At the r²SCAN+U level, trigonal Ra3CaU2O9 (P-3m1) shows a ΔEf of -3.4 eV per atom.
At the DFT-r2SCAN level, monoclinic HoMoO4Cl (C2/m) shows a ΔEf of -2.8 eV per atom.
At the r²SCAN+rVV10 level, Cs2Pb2SeS2 (C2/m) shows a ΔEf of -1.0 eV per atom.
At the r²SCAN+U level, triclinic MgMn5Ti(PO4)6 (P1) shows a ΔEf of -2.5 eV per atom.
According to DFT-r2SCAN, tetragonal VCr2Mn3 (P4/mmm) has a ΔEf of -0.1 eV per atom.
At the DFT-r2SCAN level, cubic FeNi (Fd-3m) shows a ΔEf of 0.0 eV per atom.
According to r²SCAN+rVV10, orthorhombic C3H7CdNO6 (Pna2_1) has a ΔEf of -0.9 eV per atom.
At the DFT-r2SCAN level, ZrPd3Au2 (Cmmm) shows a ΔEf of -0.6 eV per atom.
According to DFT-r2SCAN, hexagonal Ti4AuC3 (P6_3/mmc) has a ΔEf of -0.9 eV per atom.
According to r²SCAN+rVV10, C7H3Br2N (C2/m) has a ΔEf of 0.1 eV per atom.
At the r²SCAN+U level, Mg14ZnVO16 (P4/mmm) shows a ΔEf of -2.9 eV per atom.
According to DFT-r2SCAN, tetragonal MgAg3 (I4/mmm) has a ΔEf of -0.1 eV per atom.
At the DFT-r2SCAN level, orthorhombic Nd2Ni2Al (Immm) shows a ΔEf of -0.4 eV per atom.
According to DFT-r2SCAN, orthorhombic Y3PS6 (Cmc2_1) has a ΔEf of -1.8 eV per atom.
According to r²SCAN+rVV10, orthorhombic Cs2PdSb2 (Cmcm) has a ΔEf of -0.6 eV per atom.
According to r²SCAN+rVV10, orthorhombic Tl2U2Se5 (Cmce) has a ΔEf of -1.2 eV per atom.
At the DFT-r2SCAN level, orthorhombic La3Co (Pnma) shows a ΔEf of 0.0 eV per atom.
According to DFT-r2SCAN, tetragonal Cr4Rh4Ir5 (I4/m) has a ΔEf of -0.2 eV per atom.
According to DFT-r2SCAN, orthorhombic CaSc2Se4 (Cmcm) has a ΔEf of -2.0 eV per atom.
At the r²SCAN+rVV10 level, monoclinic KCaPu2Br8 (P2/m) shows a ΔEf of -2.0 eV per atom.
At the DFT-r2SCAN level, rhombohedral Na3GaNp3S8 (R-3m) shows a ΔEf of -1.6 eV per atom.
At the DFT-r2SCAN level, rhombohedral ZnMn4S8 (R-3m) shows a ΔEf of -0.8 eV per atom.
According to r²SCAN+rVV10, monoclinic Rb3Y2PuTe6 (C2/m) has a ΔEf of -1.6 eV per atom.
According to r²SCAN+U, monoclinic KFeAlF6 (C2/c) has a ΔEf of -3.3 eV per atom.